First-principles data

formula  symmetry  case  method  result
Co2 Fe3  P-3m1, no. 164  -3% biaxial strain in the (0001) plane  BEEF-vdW  average DOS within approximately ±0.2 eV of the Fermi level 0.616 states/eV per atom; spin polarisation of the electronic states near the Fermi level -56.97 %; largest on-site spin moment 2.719 μ_B
MgCu2O3  Pmmn  -1% uniaxial strain along [100]  DFT (r2SCAN)  E_strained − E_unstrained 0.984 meV per atom; tension-positive uniaxial stress -3.025 GPa